Computed values

Task: estimate the TASK result for Mn2CoPb3 (Cmmm).
Answer: DOS near E_F (about ±0.2 eV) 0.438 states/eV per atom, spin polarization near E_F -16.11 % and largest atomic spin magnetic moment 3.838 μ_B

Q: What does PBEsol give for Cd5S2Se2Te (C2/m)?
A: The DOS near E_F (about ±0.2 eV) is 0.134 states/eV per atom.

Task: estimate the vdW-DF3-opt2 result for tetragonal HfMn2As2 (I4/mmm).
Answer: DOS near E_F (about ±0.2 eV) 0.797 states/eV per atom

Task: estimate the vdW-DF-cx result for tetragonal AgIn3Sb3 (I4mm).
Answer: DOS near E_F (about ±0.2 eV) 0.469 states/eV per atom

Q: What does HSE06 give for trigonal RuNi2Al3 (P-3m1)?
A: The DOS near E_F (about ±0.2 eV) is 0.351 states/eV per atom.

Task: estimate the optPBE-vdW result for AlB2-type NbB2 (strained +3% in shear between [11-20] and [0001]).
Answer: DOS near E_F (about ±0.2 eV) 0.369 states/eV per atom, avg. Fermi velocity v_F 7.751 10⁵ m/s, total energy per atom referenced to zero strain 5.683 meV atom⁻¹ and shearing stress 6.319 GPa

Task: estimate the rMS-RPBEl result for Cd2SnS2Te (I4/mmm).
Answer: DOS near E_F (about ±0.2 eV) 0.108 states/eV per atom

Task: estimate the r2SCAN+SOC result for La4Ru4AlGa (C2) (+2.4% biaxial strain in the (100) plane, other dimensions held).
Answer: DOS near E_F (about ±0.2 eV) 0.464 states/eV per atom